DFT results

When rhombohedral Na3GdBr3Cl3 [R3] is calculated with r2SCAN+rVV10, the effective valence band density of states (300 K) is 2.2e+20 per cm³, the splitting between the top valence band and the next same-spin band is 0.00 eV and the splitting between the highest spin-up and highest spin-down valence states is 0.05 eV.
When triclinic GaCr3S5 [P1] is calculated with r2SCAN meta-GGA, the effective valence band density of states (300 K) is 3.4e+19 per cm³, the splitting between the top valence band and the next same-spin band is 0.18 eV and the splitting between the highest spin-up and highest spin-down valence states is 0.15 eV.
We ran r2SCAN meta-GGA on orthorhombic Na2YbWO4(PO4) [Ibca] and found that its effective valence band density of states (300 K) is 1.3e+21 per cm³, its splitting between the top valence band and the next same-spin band is 0.00 eV and its splitting between the highest spin-up and highest spin-down valence states is 0.35 eV.
When trigonal K3MgPu2O9 [P-3m1] is calculated with r2SCAN meta-GGA, the effective valence band density of states (300 K) is 1.4e+20 per cm³, the splitting between the top valence band and the next same-spin band is 0.82 eV and the splitting between the highest spin-up and highest spin-down valence states is 0.96 eV.